{"compound": "an isolated pair of neutral W and Pb atoms", "system": "lowest electronic state found, the interaction energy over the bare nuclei's repulsion", "method": "scalar-relativistic r2SCAN", "remark": "not checked against measurements; lacks spin-orbit coupling, which matters here", "screening function at an interatomic distance of 1.2 Å": 0.00202, "screening function at an interatomic distance of 1.3 Å": 0.00145, "screening function at an interatomic distance of 1.4 Å": 0.00104, "screening function at an interatomic distance of 1.5 Å": 0.000735, "screening function at an interatomic distance of 1.6 Å": 0.000512, "screening function at an interatomic distance of 1.8 Å": 0.000228}
{"compound": "gas-phase reaction Si(iPr)Cl3 → SiCl3 + iPr", "method": "a collision-limit estimate on PBE0-D3(BJ)", "remark": "not checked against measurements", "log10 of the upper limit to the high-pressure-limit rate constant (s⁻¹) at 200 °C": -18.2, "log10 of the upper limit to the high-pressure-limit rate constant (s⁻¹) at 300 °C": -11.5, "log10 of the upper limit to the high-pressure-limit rate constant (s⁻¹) at 400 °C": -6.8}
{"compound": "β-Ga2O3", "space_group": "C2/m", "system": "Cr on Ga's site, charge 0, spin 3/2, on the Ga site with 6 O at a mean 2.00 Å, about Cs symmetry, nucleus: Ga with 6 O at 1.94 to 2.08 Å, 3.08 Å from the atom with the most spin, mean of 2 alike", "method": "hybrid DFT (HSE06)", "remark": "the isotropic part lacks core polarization", "⁶⁹Ga principal hyperfine coupling constant (smallest in magnitude) [MHz]": 14.8, "⁶⁹Ga principal hyperfine coupling constant (second largest in magnitude) [MHz]": 14.8, "⁶⁹Ga A-tensor eigenvalue of largest magnitude [MHz]": 17.4}
{"compound": "low-density a-InGaZnO4 (ρ = 5.53 g/cm³)", "system": "O atom (bonded to 1 Ga and 2 Zn; 3.81 Å from the defect) at an O vacancy (charge 0; the missing O was bonded to 1 In, 2 Ga and 1 Zn; nearest metals Zn at 1.5 Å, Ga at 1.7 Å, Ga at 2.3 Å, In at 2.4 Å and Ga at 3.7 Å)", "method": "DFT (r2SCAN)", "remark": "such values missed their lab check; a learned potential made the glass; the sign means little, as η is near 1", "¹⁷O quadrupole coupling C_Q (eQV_zz/h) [MHz]": -3.77, "quadrupolar asymmetry": 0.97}
{"compound": "Ti2C", "space_group": "Fd-3m, cubic", "method": "rev-vdW-DF2", "minimum C-C distance [Å]": 3.037, "shortest carbon-titanium distance [Å]": 2.100, "minimum Ti-Ti distance [Å]": 2.900}
{"compound": "amorphous SiO2 with 4.1 OH per nm²", "system": "reaction [C4H10O2Si]H* + MoCl5 → [C4H10O2Si]MoCl4* + HCl at a full inhibitor layer of butyltrihydroxysilane (bound by Si(nBu)(OH)3 + H* → SiC4H11O2* + H2O; 2.8 per nm²), less one molecule per cell,, 1.45 nm² cell", "method": "r2SCAN+rVV10", "remark": "not checked against measurements; one patch of a glass that a learned potential made; the separated products may be too high; the slab has a lower form", "ΔEr for non-interacting reactants going to non-interacting products [eV]": -0.36}
{"compound": "bare Ge(100) with asymmetric dimers in a p(2×2) arrangement", "system": "reaction HfCl3* → HfCl2* + Cl* (further dissociation; following HfCl4 → HfCl3* + Cl*; the grafted Hf is bonded to two Ge of the surface), 1.28 nm² cell", "method": "r2SCAN+rVV10", "ΔE_ZPE of activation [eV]": -0.01}
{"compound": "gas-phase dissociative electron attachment e⁻ + AlH3(OMe2) → AlH2(OMe2)⁻ (as loosely held pieces) + H", "method": "r2SCAN-D4//ωB97X-D3(BJ)", "remark": "not checked against measurements", "thermochemical onset at 0 K [eV]": 3.26}